Simulation summary

## tungsten telluride WTe₂, nanosheet
PBEsol results
valence band maximum below the vacuum level: 4.8 eV

## tungsten sulfide WS₂, nanosheet, two layers, parallel, S over W
rev-vdW-DF2 results
remark: doubtful
valence band maximum below the vacuum level: 5.6 eV

## WSSe, nanosheet, two layers, parallel, Se over W
r2SCAN+rVV10 results
remark: doubtful
valence band maximum below the vacuum level: 5.9 eV

## molybdenum telluride MoTe₂, nanosheet, two layers, turned 180°, Te over a hollow
HSE06@PBE results
valence band maximum below the vacuum level: 5.0 eV

## MoSe2, sheet, two layers, turned 180°, Se over a hollow
HSE06@PBE results
valence band maximum below the vacuum level: 5.2 eV

## SnBiSbS₄, nanosheet, two layers, parallel, S over S
PBE0@PBE results
remark: doubtful
valence band maximum below the vacuum level: 6.2 eV

## gallium telluride GaTe, nanosheet, two layers, turned 180°, Te over a hollow
LDA results
valence band maximum below the vacuum level: 5.0 eV

## ZrSSe, sheet, two layers, turned 180°, S over Se
HSEsol results
remark: doubtful
valence band maximum below the vacuum level: 6.3 eV